Computed values

a bilayer of WSSe (S-W-Se from the bottom) sliding from AbA BcB to AbA CaC stacking (sites lettered from the bottom, anions in capitals) was studied in rev-vdW-DF2 (remark: not checked against measurements; sensitive to the choice of valence shells), where its interlayer binding energy (in AbA BcB stacking) equals 22.79 meV/Å², its sliding barrier (out of AbA BcB stacking) equals 19.66 meV per unit cell, its sliding barrier per area (out of AbA BcB stacking) equals 2.171 meV/Å², its sliding barrier (out of AbA CaC stacking) equals 12.15 meV per unit cell and its peak interlayer shear stress (out of AbA BcB stacking) equals 558 MPa.
Within hybrid DFT (HSE06), (Si, Sn)-codoped t-ZrO2 (P42/nmc) with dopants on 6.25% and 6.25% of cation sites, respectively (0 GPa, Zr28Si2Sn2O64 quasirandom supercell, single configuration) (remark: not checked against measurements; the tetragonal cell is distorted, and is tetragonal only on average) is found to have a shortest edge of the pseudocubic cell of 5.046 Å, a middle edge of the pseudocubic cell of 5.060 Å and a longest edge of the pseudocubic cell of 5.264 Å.
Within ωB97M-V//ωB97X-D3(BJ), the gas-phase fragmentation of the Si(SiH3)⁻ anion to Si⁻ + SiH3 (remark: not checked against measurements) is found to have a dissociation energy at 0 K of 2.91 eV.
Within PBE0-D3(BJ)//ωB97X-D3(BJ), gaseous Ir(CO) (name: carbonyliridium) (remark: not checked against measurements) is found to have a vertical ionization energy of 8.62 eV and an adiabatic ionization energy of 8.57 eV.
Within PBEsol (partly with r²SCAN force constants) + T-matrix and Boltzmann transport, silicon replacing zinc (SiZn) in zinc oxide ZnO (charge state +2, free-carrier scattering neglected, defect concentration 1 × 10²⁰ cm⁻³, directionally averaged) (remark: the same calculation in r2SCAN missed its lab check on dopants that give free carriers; the defect's scattering is probably a little low) is found to have a reduction of the lattice thermal conductivity at 300 K of 28 % and an added thermal resistivity at 300 K of 8.3 m K/kW.
wurtzite GaN alloyed with Li and Zr at 2.08% and 4.17% of the cation sites, respectively (0 GPa, Ga45Zr2LiN48 quasirandom supercell, single configuration) was studied in DFT (r2SCAN) (remark: the same calculation in r2SCAN+rVV10 missed its lab check), where its optical permittivity perpendicular to c equals 5.51 and its optical permittivity along c equals 5.68.
Within r²SCAN+rVV10//rev-vdW-DF2, the reaction Al(MeCp)I* → AlI* + (MeCp)* on Al/Sc-terminated Al3Sc(111) (remark: this method puts whole depositions too far uphill; an adsorbate has partly split) is found to have a reaction energy (each species adsorbed separately) of -0.50 eV.
the gas-phase reaction AsCl2(OMe) → AsCl2 + OMe was studied in a collision-limit estimate on ωB97M-V//PBE0-D3(BJ) (remark: not checked against measurements), where its log10 of an upper bound on the high-pressure rate constant in s⁻¹ (200 °C) equals -14.6, its log10 of an upper bound on the high-pressure rate constant in s⁻¹ (300 °C) equals -8.8 and its log10 of an upper bound on the high-pressure rate constant in s⁻¹ (400 °C) equals -4.7.